Computed values

Crystal & Space group & Case & Method & Volume [Å³ per atom] \\
\hline
CdIr2Sn2 & P-3m1, No. 164 & biaxial ε∥ = +1%, (0001) plane & OFR2 & 19.4 \\